First-principles data

With SevenNet-0 (machine-learned potential), we obtain for YCr4C4 (I4/m, tetragonal) (remark: without LO-TO splitting) a highest optical phonon frequency at Γ of 659 cm⁻¹.